Compound & Space group & Case & Theory & Remark & Result \\
\hline
NaCa3Zn2 & P4mm & on the lattice of SrCa3Zn2 & PBEsol+U+SOC & - & density of states within about 0.2 eV of the Fermi energy 0.759 states/eV per atom \\
platinum iridium silicide PtIrSi & F$\bar{4}$3m & - & HSE & - & density of states within about 0.2 eV of the Fermi energy 0.237 states/eV per atom; mean Fermi speed 12.91 10⁵ m/s \\
yttrium indium sulfide Y$_{2}$In$_{2}$S & R$\bar{3}$m & - & HSE & - & density of states within about 0.2 eV of the Fermi energy 0.488 states/eV per atom \\
titanium nitride & P$\bar{6}$m2 & - & HSE & - & density of states within about 0.2 eV of the Fermi energy 0.103 states/eV per atom; spin polarization near the Fermi level -17.62 %; highest spin magnetic moment among all atomic sites 0.778 μB \\
Zr2Ti2PbP & I4mm & - & GGA-PBEsol & - & density of states within about 0.2 eV of the Fermi energy 0.857 states/eV per atom; shear modulus (VRH average) 59.36 GPa; Young's modulus (Voigt–Reuss–Hill average) 154.9 GPa; C$_{11}$ 169.3 GPa; C$_{12}$ 117.9 GPa; C$_{13}$ 99.55 GPa \\
Hf$_{2}$VIn intermetallic & P4/mmm & - & HSE & - & density of states within about 0.2 eV of the Fermi energy 0.648 states/eV per atom; mean Fermi speed 4.210 10⁵ m/s \\
C54 titanium disilicide & Fddd & -2.4% uniaxial strain along [100] & TM & - & density of states within about 0.2 eV of the Fermi energy 0.362 states/eV per atom; total energy per atom referenced to zero strain 9.289 meV per atom; uniaxial stress σ (positive in tension) -8.834 GPa \\
iridium germanide IrGe$_{2}$ & Pnnm & - & LDA & - & density of states within about 0.2 eV of the Fermi energy 0.415 states/eV per atom \\
L12 Pt3Pb & Pm-3m & - & revTPSS & - & density of states within about 0.2 eV of the Fermi energy 0.297 states/eV per atom; mean Fermi speed 3.029 10⁵ m/s \\
Zr$_{2}$SiAsTe$_{2}$ & P$\bar{4}$m2 & +1.5% biaxial strain in the (001) plane & HSE06+D3(BJ) & doubtful: it relaxed to a cell whose proportions differ from the given one's by over 8% & density of states within about 0.2 eV of the Fermi energy 0.226 states/eV per atom; total energy per atom referenced to zero strain 3.260 meV per atom; average of the two in-plane principal stresses (tension taken as positive) 1.485 GPa \\
W$_{3}$Ti intermetallic & Pmm2 & on the lattice of W3Mo & GGA-PBEsol & doubtful & density of states within about 0.2 eV of the Fermi energy 0.883 states/eV per atom \\
Ag$_{2}$TeS & Cmc2$_{1}$ & - & AM05 & - & density of states within about 0.2 eV of the Fermi energy 0.151 states/eV per atom \\
VNi & P21/m & +0.8% uniaxial strain along [010] & HSE & - & density of states within about 0.2 eV of the Fermi energy 0.796 states/eV per atom; mean Fermi speed 3.678 10⁵ m/s; total energy per atom referenced to zero strain 0.781 meV per atom; uniaxial stress σ (positive in tension) 2.548 GPa \\
scandium silver copper silicide ScAgCuSi & F$\bar{4}$3m & on the lattice of ScAgCuAl & HSE & - & density of states within about 0.2 eV of the Fermi energy 0.266 states/eV per atom; mean Fermi speed 8.426 10⁵ m/s \\
BaAuZn$_{2}$Ga intermetallic & Imm2 & at 2 GPa & GGA-PBEsol & - & density of states within about 0.2 eV of the Fermi energy 0.529 states/eV per atom \\
Hf$_{2}$Mo intermetallic & Cmcm & +1% uniaxial strain along [010] & HSE12 & - & density of states within about 0.2 eV of the Fermi energy 0.690 states/eV per atom; total energy per atom referenced to zero strain 1.055 meV per atom; uniaxial stress σ (positive in tension) 1.768 GPa \\
gallium magnesium germanide GaMg$_{2}$Ge & R3m & - & r²SCAN & - & density of states within about 0.2 eV of the Fermi energy 0.360 states/eV per atom; mean Fermi speed 8.374 10⁵ m/s; direction-averaged ω$_{p}$ 6.071 eV; intraband plasma frequency ω$_{p}$ (E ∥ ab) 4.573 eV; intraband plasma frequency ω$_{p}$ (E ∥ c) 8.291 eV; ρ$_{0λ}$ averaged over transport directions 12.97 10⁻¹⁶ Ω m² \\
ZnW$_{4}$GeC$_{2}$ & P$\bar{6}$m2 & - & LDA & - & density of states within about 0.2 eV of the Fermi energy 0.434 states/eV per atom \\
ZnAu$_{2}$Al intermetallic & P6$_{3}$/mmc & - & HSE & - & density of states within about 0.2 eV of the Fermi energy 0.179 states/eV per atom \\
HfZr3Zn2 & P4mm & - & GGA-PBEsol & - & density of states within about 0.2 eV of the Fermi energy 1.023 states/eV per atom; direction-averaged ω$_{p}$ 4.107 eV; intraband plasma frequency ω$_{p}$ (E ∥ ab) 4.496 eV; intraband plasma frequency ω$_{p}$ (E ∥ c) 3.189 eV; ρ$_{0λ}$ averaged over transport directions 10.78 10⁻¹⁶ Ω m²; in-plane ρ$_{0}$ × λ (⊥ c) 9.177 10⁻¹⁶ Ω m² \\
barium indium germanide BaInGe & P3m1 & - & r²SCAN & - & density of states within about 0.2 eV of the Fermi energy 0.417 states/eV per atom; mean Fermi speed 5.707 10⁵ m/s; direction-averaged ω$_{p}$ 3.386 eV; intraband plasma frequency ω$_{p}$ (E ∥ ab) 3.427 eV; intraband plasma frequency ω$_{p}$ (E ∥ c) 3.304 eV; ρ$_{0λ}$ averaged over transport directions 25.42 10⁻¹⁶ Ω m² \\
NbRh intermetallic & Pm$\bar{3}$m & on the lattice of MnRh & vdW-DF-cx+SOC & - & density of states within about 0.2 eV of the Fermi energy 1.507 states/eV per atom \\
full-Heusler InCo$_{2}$Cr & - & on the lattice of TiCo2In & LDA & - & density of states within about 0.2 eV of the Fermi energy 1.385 states/eV per atom; mean Fermi speed 1.163 10⁵ m/s; spin polarization near the Fermi level 81.08 %; highest spin magnetic moment among all atomic sites 1.712 μB \\
yttrium aluminum oxide Y$_{4}$Al$_{2}$O & I4/mmm & on the lattice of Y4In2O & HSE & doubtful: the average over energy may be far from the value at the Fermi level itself, and can even change the other way & density of states within about 0.2 eV of the Fermi energy 0.247 states/eV per atom \\